With r2SCAN+rVV10, we obtain for the reaction H(surface) + HCl(g) → Cl(surface) + H2(g) on Si(110), with one H on each top Si atom, after replacing 4.8 H per nm² by Cl (1.25 nm² cell) (remark: this method missed its lab check on metals) a mean reaction energy (from zero up to this coverage) of -0.81 eV and a mean reaction energy (from 2.4 per nm² up to this coverage) of -0.78 eV.
With r2SCAN+rVV10, we obtain for the reaction O(surface) + 2 HCl(g) → 2 Cl(surface) + H2O(g) on restructured bare (010)-oriented beta-Ga2O3 surface after exchanging 7.3 × 10¹⁴ O atoms/cm² for 2 Cl apiece (simulation cell with a 1.37 nm² cross-section parallel to the surface) (remark: not checked against measurements; a rebuilt layer, which a real surface needn't reach) a mean reaction energy (from zero up to this coverage) of -1.54 eV and a mean reaction energy (from 5.1 per nm² up to this coverage) of -0.57 eV.